Relaxed structures from a DFT study of the W vacancy at the 1/2⟨111⟩ edge dislocation in W (Im-3m)

They can include metastable forms and reference structures, such as a clean host or a free molecule. Learned potentials proposed many of the starting structures, and made any amorphous part.

The defect in the dipole's cell (W608), relaxed in PBEsol with the first 428 atoms held:
608
Lattice="39.8148 0 0 0.4843 31.2347 -2.5757 0 0 7.7272" pbc="T T T"
W 19.298 15.622 -1.289
W 0.711 15.689 -1.291
W 3.355 15.82 -1.294
W 16.659 15.759 -1.286
W 6.01 15.929 -1.294
W 14.012 15.882 -1.284
W 8.679 15.984 -1.291
W 11.351 15.967 -1.287
W 0.592 20.234 -1.29
W 3.272 20.339 -1.292
W 16.762 20.297 -1.286
W 5.967 20.417 -1.292
W 11.377 20.444 -1.288
W 14.076 20.389 -1.286
W 8.672 20.455 -1.29
W 0.388 24.712 -1.285
W 3.152 24.807 -1.289
W 16.925 24.777 -1.291
W 5.909 24.88 -1.291
W 8.663 24.918 -1.29
W 11.415 24.911 -1.289
W 14.168 24.861 -1.289
W 19.92 29.047 -1.291
W 40.011 29.091 -1.287
W 3.028 29.21 -1.289
W 17.08 29.177 -1.29
W 5.849 29.31 -1.29
W 14.257 29.289 -1.29
W 8.653 29.368 -1.291
W 11.45 29.361 -1.29
W 5.374 9.097 -0.057
W 7.901 9.272 -0.063
W 0.574 0.068 -0.001
W 17.627 0.074 -0.002
W 3.426 0.197 -0.001
W 14.772 0.211 -0.003
W 6.273 0.311 -0.003
W 11.928 0.324 0
W 9.102 0.365 -0.002
W 26.237 4.12 -0.001
W 29.012 4.095 0
W 31.789 4.123 0.001
W 23.455 4.192 0
W 34.573 4.195 0
W 20.657 4.295 0.002
W 37.372 4.295 -0.003
W 0.37 4.408 -0.006
W 17.84 4.415 0.005
W 3.21 4.536 -0.01
W 14.991 4.553 0.006
W 6.105 4.687 -0.01
W 12.079 4.715 -0.001
W 9.093 4.819 0
W 23.569 8.638 -0.002
W 26.292 8.576 -0.002
W 29.019 8.553 -0.001
W 31.748 8.574 0.001
W 34.474 8.634 0.002
W 20.855 8.729 0.001
W 37.193 8.722 -0.002
W 18.154 8.838 0.008
W 39.901 8.827 -0.008
W 2.76 8.949 -0.023
W 15.489 8.968 0.026
W 10.375 9.293 0.041
W 37.052 13.234 0.002
W 21.007 13.252 -0.003
W 18.364 13.384 -0.001
W 39.701 13.363 0
W 2.523 13.502 -0.004
W 15.731 13.528 0.002
W 5.157 13.643 -0.005
W 7.801 13.742 -0.004
W 13.098 13.666 0.002
W 10.452 13.753 0
W 18.472 17.949 0.001
W 39.592 17.923 -0.003
W 2.43 18.047 -0.005
W 5.097 18.148 -0.005
W 15.82 18.071 0.002
W 7.779 18.21 -0.003
W 10.468 18.217 0
W 13.151 18.166 0.002
W 2.308 22.552 -0.002
W 5.031 22.632 -0.004
W 15.933 22.578 -0.001
W 7.758 22.681 -0.003
W 10.486 22.687 -0.001
W 13.212 22.651 0
W 18.875 26.91 -0.005
W 39.164 26.873 0.003
W 2.158 26.983 0
W 16.072 27.02 -0.002
W 4.952 27.076 -0.002
W 7.733 27.134 -0.003
W 10.508 27.145 -0.002
W 13.285 27.104 -0.001
W 21.919 31.124 0
W 36.119 31.087 -0.002
W 38.972 31.217 -0.001
W 12.895 9.13 0.063
W 7.845 6.914 1.249
W 25.276 1.925 1.288
W 28.078 1.872 1.288
W 30.875 1.887 1.288
W 22.458 2.027 1.288
W 33.685 1.962 1.288
W 36.509 2.071 1.286
W 19.623 2.152 1.289
W 39.346 2.193 1.285
W 2.385 2.325 1.284
W 16.77 2.29 1.288
W 13.895 2.44 1.286
W 5.261 2.468 1.286
W 8.141 2.579 1.282
W 11.014 2.568 1.288
W 28.098 6.325 1.287
W 30.85 6.332 1.288
W 22.591 6.436 1.289
W 25.346 6.362 1.287
W 33.605 6.383 1.288
W 19.829 6.534 1.292
W 36.365 6.465 1.286
W 17.058 6.646 1.3
W 39.13 6.564 1.281
W 2.091 6.674 1.271
W 4.908 6.789 1.259
W 14.248 6.765 1.31
W 11.331 6.902 1.325
W 25.418 10.831 1.284
W 28.12 10.79 1.286
W 30.826 10.796 1.288
W 33.528 10.847 1.29
W 22.728 10.913 1.284
W 36.219 10.936 1.29
W 20.054 11.022 1.287
W 38.894 11.047 1.287
W 17.401 11.149 1.293
W 1.731 11.175 1.279
W 4.355 11.326 1.27
W 14.775 11.3 1.302
W 6.958 11.479 1.267
W 9.565 11.543 1.288
W 12.173 11.461 1.306
W 38.766 15.598 1.287
W 1.592 15.734 1.284
W 17.539 15.714 1.289
W 14.896 15.844 1.292
W 4.239 15.86 1.281
W 12.24 15.945 1.29
W 6.899 15.955 1.283
W 9.57 15.986 1.287
W 1.483 20.271 1.284
W 17.653 20.261 1.288
W 4.169 20.369 1.283
W 6.868 20.435 1.285
W 12.278 20.431 1.289
W 14.973 20.361 1.29
W 9.574 20.457 1.287
W 1.309 24.746 1.289
W 17.845 24.745 1.283
W 4.072 24.835 1.286
W 15.086 24.836 1.286
W 6.828 24.898 1.285
W 9.58 24.921 1.286
W 12.332 24.899 1.287
W 38.115 29.006 1.289
W 1.141 29.131 1.288
W 18.025 29.135 1.285
W 3.97 29.246 1.286
W 6.786 29.336 1.285
W 12.383 29.343 1.285
W 15.196 29.255 1.286
W 9.586 29.374 1.285
W 3.644 8.994 2.544
W 6.228 9.16 2.504
W 8.746 9.3 2.54
W 18.579 0.028 2.575
W 1.525 0.112 2.575
W 4.377 0.238 2.574
W 15.724 0.166 2.573
W 7.218 0.338 2.571
W 12.874 0.291 2.574
W 10.042 0.362 2.574
W 27.163 4.106 2.575
W 29.937 4.099 2.576
W 32.716 4.143 2.576
W 24.384 4.164 2.575
W 35.505 4.226 2.575
W 21.591 4.258 2.577
W 38.308 4.331 2.572
W 1.313 4.449 2.568
W 18.781 4.373 2.579
W 15.946 4.505 2.583
W 4.167 4.583 2.566
W 7.089 4.737 2.574
W 13.058 4.661 2.581
W 10.076 4.81 2.566
W 24.476 8.614 2.573
W 27.2 8.563 2.574
W 29.928 8.555 2.576
W 32.656 8.59 2.577
W 21.758 8.696 2.575
W 35.381 8.661 2.577
W 19.052 8.8 2.581
W 38.098 8.755 2.572
W 0.982 8.865 2.564
W 16.375 8.921 2.593
W 13.754 9.07 2.625
W 11.222 9.255 2.642
W 21.891 13.211 2.572
W 19.244 13.339 2.574
W 37.936 13.276 2.577
W 0.766 13.408 2.574
W 16.608 13.479 2.577
W 3.401 13.55 2.571
W 13.976 13.623 2.578
W 6.037 13.683 2.571
W 11.336 13.732 2.577
W 8.685 13.758 2.573
W 0.66 17.966 2.572
W 16.705 18.033 2.577
W 3.317 18.084 2.57
W 14.043 18.138 2.578
W 5.99 18.174 2.571
W 8.675 18.219 2.573
W 11.364 18.205 2.576
W 0.498 22.487 2.577
W 16.838 22.548 2.574
W 3.215 22.581 2.572
W 14.12 22.63 2.576
W 5.939 22.653 2.572
W 8.667 22.688 2.573
W 11.395 22.68 2.575
W 40.102 26.911 2.577
W 3.09 27.016 2.574
W 17.005 26.986 2.572
W 5.88 27.1 2.573
W 8.658 27.144 2.573
W 11.433 27.137 2.574
W 14.212 27.08 2.574
W 22.871 31.078 2.576
W 37.07 31.13 2.574
W 20.015 31.216 2.575
W 3.022 6.712 3.841
W 5.87 6.835 3.829
W 5.223 11.382 3.842
W 7.826 11.514 3.846
W 26.212 1.9 3.864
W 29.01 1.869 3.864
W 31.81 1.906 3.864
W 23.399 1.989 3.863
W 34.625 1.996 3.863
W 20.57 2.109 3.864
W 37.454 2.111 3.861
W 0.48 2.236 3.86
W 17.724 2.243 3.864
W 3.342 2.372 3.86
W 14.856 2.39 3.862
W 6.223 2.512 3.862
W 11.973 2.532 3.86
W 9.099 2.584 3.859
W 26.263 6.345 3.862
W 29.015 6.322 3.863
W 31.768 6.345 3.864
W 23.51 6.408 3.863
W 34.524 6.407 3.863
W 20.75 6.499 3.866
W 37.286 6.497 3.86
W 0.238 6.599 3.854
W 17.984 6.607 3.872
W 15.193 6.724 3.884
W 8.96 6.919 3.85
W 12.319 6.864 3.899
W 26.318 10.813 3.861
W 29.022 10.786 3.862
W 31.728 10.808 3.864
W 23.624 10.882 3.859
W 34.427 10.874 3.866
W 20.943 10.983 3.861
W 37.113 10.971 3.865
W 18.283 11.105 3.866
W 39.78 11.088 3.86
W 2.609 11.222 3.852
W 15.648 11.246 3.874
W 13.041 11.413 3.883
W 10.437 11.53 3.874
W 39.646 15.643 3.862
W 18.419 15.668 3.863
W 2.473 15.778 3.858
W 15.778 15.802 3.867
W 5.124 15.897 3.857
W 13.127 15.916 3.867
W 7.788 15.974 3.86
W 10.46 15.981 3.864
W 2.377 20.306 3.859
W 15.868 20.331 3.865
W 5.068 20.395 3.859
W 7.77 20.447 3.861
W 13.178 20.412 3.865
W 10.476 20.453 3.863
W 2.231 24.778 3.863
W 16.005 24.808 3.861
W 4.99 24.859 3.861
W 7.746 24.911 3.861
W 10.498 24.919 3.862
W 13.25 24.882 3.862
W 39.063 29.049 3.864
W 18.971 29.092 3.86
W 2.086 29.171 3.863
W 16.137 29.217 3.861
W 4.91 29.28 3.861
W 13.319 29.319 3.861
W 7.72 29.356 3.861
W 10.518 29.371 3.861
W 16.676 0.12 5.149
W 5.325 0.277 5.149
W 13.822 0.253 5.149
W 8.161 0.356 5.148
W 36.438 4.259 5.149
W 39.246 4.369 5.146
W 2.259 4.491 5.142
W 5.133 4.634 5.141
W 11.078 4.768 5.137
W 25.384 8.593 5.149
W 39.001 8.79 5.146
W 1.873 8.905 5.135
W 4.513 9.043 5.108
W 7.064 9.223 5.073
W 20.125 13.295 5.148
W 1.645 13.455 5.149
W 4.278 13.598 5.146
W 6.918 13.717 5.147
W 1.544 18.008 5.147
W 4.206 18.118 5.146
W 6.884 18.195 5.147
W 17.742 22.515 5.148
W 4.122 22.608 5.147
W 6.848 22.669 5.148
W 17.939 26.949 5.147
W 6.806 27.119 5.148
W 9.583 27.148 5.149
W 15.141 27.052 5.149
W 39.438 0.025 5.15
W 2.475 0.155 5.151
W 10.984 0.347 5.151
W 25.311 4.14 5.151
W 28.088 4.098 5.151
W 30.863 4.108 5.152
W 22.524 4.224 5.152
W 33.644 4.167 5.151
W 19.72 4.334 5.154
W 16.896 4.459 5.158
W 14.028 4.606 5.156
W 8.095 4.783 5.159
W 28.11 8.556 5.15
W 30.838 8.562 5.152
W 33.565 8.611 5.153
W 22.663 8.666 5.15
W 36.287 8.69 5.151
W 19.952 8.763 5.154
W 17.263 8.878 5.163
W 14.616 9.017 5.187
W 12.057 9.2 5.225
W 9.556 9.3 5.156
W 36.167 13.195 5.154
W 38.819 13.319 5.152
W 17.486 13.431 5.151
W 14.854 13.577 5.154
W 12.218 13.703 5.154
W 9.568 13.762 5.15
W 17.589 17.992 5.153
W 14.932 18.106 5.154
W 9.572 18.221 5.15
W 12.259 18.189 5.153
W 1.403 22.52 5.151
W 15.027 22.606 5.151
W 9.577 22.69 5.15
W 12.304 22.668 5.151
W 1.223 26.947 5.152
W 4.022 27.047 5.15
W 12.358 27.123 5.15
W 35.168 31.045 5.15
W 20.968 31.17 5.151
W 38.021 31.173 5.15
W 27.145 1.883 6.44
W 29.943 1.875 6.44
W 32.746 1.932 6.439
W 24.338 1.955 6.439
W 35.567 2.032 6.438
W 21.515 2.067 6.44
W 18.675 2.197 6.44
W 38.399 2.151 6.436
W 1.431 2.28 6.436
W 15.814 2.339 6.439
W 4.301 2.42 6.437
W 12.933 2.49 6.436
W 7.182 2.55 6.436
W 10.057 2.582 6.439
W 27.181 6.332 6.438
W 29.933 6.325 6.439
W 24.428 6.383 6.439
W 32.686 6.362 6.44
W 35.444 6.435 6.438
W 21.671 6.467 6.441
W 38.208 6.53 6.435
W 1.163 6.636 6.426
W 18.907 6.569 6.446
W 3.961 6.749 6.413
W 6.849 6.882 6.393
W 27.219 10.799 6.437
W 29.924 10.788 6.439
W 32.629 10.825 6.441
W 21.835 10.947 6.436
W 24.52 10.855 6.435
W 35.324 10.903 6.442
W 38.005 11.008 6.439
W 0.849 11.131 6.433
W 19.167 11.063 6.44
W 16.523 11.196 6.447
W 3.483 11.273 6.424
W 6.089 11.435 6.417
W 8.694 11.537 6.429
W 16.128 6.685 6.456
W 13.293 6.811 6.466
W 10.273 6.922 6.451
W 13.906 11.357 6.457
W 11.304 11.501 6.455
W 27.314 19.74 -1.287
W 29.883 19.741 -1.27
W 32.471 19.835 -1.266
W 24.723 19.905 -1.293
W 35.082 19.987 -1.276
W 22.097 20.061 -1.292
W 37.731 20.119 -1.284
W 19.441 20.186 -1.289
W 28.431 24.222 -1.261
W 25.344 24.421 -1.31
W 34.606 24.487 -1.265
W 22.493 24.552 -1.299
W 37.419 24.603 -1.277
W 19.7 24.672 -1.294
W 25.67 28.748 -1.288
W 28.541 28.651 -1.29
W 31.407 28.684 -1.286
W 34.288 28.818 -1.289
W 22.787 28.899 -1.287
W 37.16 28.959 -1.287
W 31.712 24.341 -1.244
W 26.842 22.098 -0.075
W 29.024 13.024 -0.001
W 23.664 13.14 -0.003
W 26.338 13.057 -0.003
W 31.712 13.051 0.001
W 34.389 13.128 0.002
W 26.383 17.54 -0.001
W 29.027 17.483 -0.001
W 31.673 17.528 0
W 23.751 17.678 -0.002
W 34.307 17.658 0.001
W 21.118 17.821 0
W 36.944 17.797 -0.001
W 24.104 22.242 -0.027
W 33.948 22.219 0.029
W 36.676 22.341 0.012
W 21.376 22.369 -0.011
W 18.658 22.481 -0.004
W 39.396 22.452 0.004
W 30.494 26.443 -0.002
W 27.535 26.455 0.002
W 24.589 26.627 -0.002
W 33.446 26.601 0.003
W 36.327 26.746 0.005
W 21.712 26.78 -0.006
W 27.612 30.891 -0.001
W 30.433 30.882 0.002
W 24.775 30.987 0
W 33.267 30.962 0
W 31.208 22.083 0.078
W 26.322 24.357 1.249
W 25.472 15.333 1.285
W 28.137 15.265 1.286
W 30.807 15.27 1.289
W 22.821 15.448 1.285
W 33.471 15.352 1.29
W 36.121 15.471 1.289
W 20.18 15.58 1.287
W 28.177 19.748 1.269
W 30.745 19.727 1.288
W 25.589 19.854 1.266
W 33.335 19.883 1.292
W 22.977 20.012 1.277
W 35.962 20.035 1.292
W 20.328 20.146 1.283
W 38.618 20.159 1.288
W 29.578 24.217 1.258
W 32.691 24.4 1.315
W 23.436 24.512 1.268
W 35.55 24.524 1.3
W 20.627 24.634 1.277
W 38.347 24.639 1.294
W 29.496 28.647 1.291
W 26.631 28.7 1.287
W 32.368 28.727 1.288
W 23.748 28.848 1.288
W 35.249 28.866 1.287
W 20.876 28.997 1.286
W 27.382 21.974 2.532
W 24.877 22.176 2.537
W 27.232 13.039 2.573
W 29.921 13.026 2.576
W 24.553 13.107 2.571
W 32.606 13.071 2.578
W 35.278 13.162 2.578
W 27.267 17.522 2.565
W 29.913 17.484 2.576
W 24.629 17.632 2.57
W 32.552 17.565 2.578
W 35.184 17.704 2.575
W 21.997 17.775 2.573
W 37.823 17.84 2.573
W 19.358 17.91 2.576
W 29.814 21.942 2.581
W 32.321 22.079 2.616
W 22.25 22.325 2.557
W 34.913 22.253 2.591
W 19.559 22.445 2.57
W 37.593 22.379 2.582
W 28.518 26.414 2.575
W 31.481 26.486 2.567
W 25.558 26.569 2.573
W 22.664 26.732 2.57
W 34.412 26.652 2.58
W 37.275 26.789 2.58
W 19.821 26.867 2.571
W 25.724 30.948 2.575
W 28.553 30.877 2.576
W 31.376 30.902 2.577
W 34.217 31.001 2.576
W 24.375 24.47 3.847
W 26.357 15.301 3.859
W 29.026 15.258 3.863
W 31.697 15.292 3.866
W 23.701 15.405 3.859
W 34.356 15.389 3.867
W 21.06 15.535 3.862
W 37.002 15.514 3.864
W 29.029 19.689 3.863
W 26.432 19.779 3.855
W 31.627 19.764 3.872
W 23.837 19.949 3.852
W 34.222 19.925 3.875
W 21.209 20.102 3.859
W 36.85 20.075 3.868
W 18.549 20.225 3.864
W 39.51 20.198 3.862
W 27.309 24.331 3.851
W 30.713 24.322 3.88
W 33.662 24.446 3.882
W 21.556 24.595 3.852
W 36.488 24.565 3.876
W 18.773 24.709 3.858
W 39.275 24.676 3.868
W 27.589 28.666 3.86
W 30.45 28.656 3.868
W 24.711 28.794 3.865
W 33.326 28.768 3.862
W 21.831 28.949 3.862
W 36.205 28.914 3.864
W 28.129 13.029 5.149
W 25.445 13.08 5.147
W 22.778 13.176 5.147
W 28.142 17.489 5.149
W 25.506 17.581 5.148
W 38.705 17.884 5.15
W 28.25 21.944 5.139
W 25.741 22.103 5.116
W 23.143 22.28 5.138
W 20.461 22.408 5.145
W 23.624 26.681 5.147
W 20.764 26.824 5.147
W 30.817 13.035 5.152
W 33.499 13.096 5.154
W 30.788 17.513 5.161
W 33.429 17.614 5.156
W 22.875 17.726 5.151
W 36.064 17.751 5.154
W 20.239 17.866 5.153
W 30.681 21.96 5.195
W 33.182 22.152 5.194
W 35.805 22.297 5.171
W 38.495 22.416 5.157
W 29.513 26.411 5.153
W 26.55 26.503 5.161
W 32.475 26.547 5.155
W 35.374 26.701 5.158
W 38.219 26.83 5.155
W 26.669 30.917 5.15
W 29.493 30.874 5.152
W 32.32 30.928 5.153
W 23.825 31.029 5.151
W 27.246 15.277 6.436
W 29.915 15.262 6.44
W 32.583 15.321 6.44
W 24.586 15.366 6.435
W 35.238 15.43 6.441
W 21.939 15.491 6.437
W 37.882 15.558 6.439
